Cl2K3N4Na [Cm, #8] / HSEsol / volume 21 A^3/atom
Ag2S2SiTe2Zn [Fmm2, #42] / DFT-PBEsol / volume 24 A^3/atom